Computed values

| formula | symmetry | theory | volume per atom [Å³ per atom] |
|---|---|---|---|
| rhombohedral ordered Mg0.4Cd0.4Hg0.2Te | R3m | DFT-r2SCAN | 34.7 |
| cubic Li12Bi3Sb | Pm-3m | DFT-r2SCAN | 18.3 |